First-principles data

| formula | theory | remark | reaction threshold energy from thermochemistry at 0 K [eV] |
|---|---|---|---|
| electron-attachment-induced cleavage of vapor-phase POI<sub>2</sub> into neutral PI<sub>2</sub> and the atomic oxygen anion | ωB97M-V//ωB97X-D3(BJ) | not checked against measurements | 3.38 |